Calculations on a surface Al atom (bonded to 5 O, and to Cl of the adsorbate; 2.0 Å below the adsorbate-free surface's top heavy atom) beside intact adsorbed HfCl4 on OH-terminated amorphous Al2O3 (7.2 OH nm⁻²) (coverage = 0.90/nm2) with HSE06 ΔSCF on r2SCAN+rVV10 geometries (remark: its lab check passed, but had no case like this; one small patch, and a learned potential made the glass; the surface is metastable, as it has a lower form; a bond of the surface opens) yield a core-level Al 2p3/2 binding-energy shift (relative to the substrate's own line) of 0.59 eV.